Sn4Ge2S3Te3 (No. 6); r2SCAN meta-GGA; unit-cell edge length a: 7.210 Å; unit-cell edge length b: 4.178 Å; unit-cell parameter c: 11.14 Å
ferroelectric LN (No. 161); HSE06 hybrid DFT; unit-cell edge length a: 5.132 Å; unit-cell parameter c: 13.85 Å [observed: a = 5.15 Å (trigonal, 298 K)]